DFT results

## Bi2 Sr6 Zn1 (10-10) surface in P-62m, 22.9 Å film
DFT-HSE06 results
remark: doubtful: it includes the strain energy of another functional's geometry
surface energy σ: 0.38 J/m2

## Ga1 Mg2 (0001) surface in P63/mmc, 14.4 Å film
WC results
remark: doubtful: it includes the strain energy of another functional's geometry
surface energy σ: 0.62 J/m2